Simulation summary

Compound & Space group & System & Functional & Result \\
\hline
PbGeO$_{4}$ & Cmmm, #65 & (010) face, 10.3-Å-thick slab & revPBE+D3(BJ) & VBM depth below vacuum 7.00 eV \\
WC-type MoP & - & - & GGA-PBE & formation energy from the elements -0.68 eV/atom \\
InGaS$_{3}$ & R3c, #161 & (11-20) face, 12.9-Å-thick slab & GGA-PBE & CBM depth below vacuum 4.91 eV \\
TiAsCl & P3m1 & - & r2SCAN+rVV10 & computed band gap E$_{g}$ 0.98 eV \\